Calculated properties

Formula; Case; Functional; Remark; Ga 2p chemical shift in binding energy, referenced to the average of all Ga sites in the defect-free film [eV]
amorphous Ga2O3; "Ga atom (neighbours O at 1.92, 1.97, 1.97, 2.00, 2.01 and 2.12 Å; nearest metal Ga at 2.89 Å; 3.63 Å from the defect) at interstitial H (charge +1; as a hydroxyl; nearest metals Ga at 2.4 Å, Ga at 2.5 Å, Ga at 2.8 Å, Ga at 3.3 Å and Ga at 3.3 Å)"; HSE06 ΔSCF on r2SCAN geometries; "not checked against measurements; a learned potential made the glass; includes a lasting rearrangement of the glass; without the cell's charged background, about 0.2 eV higher per unit of positive charge"; -0.49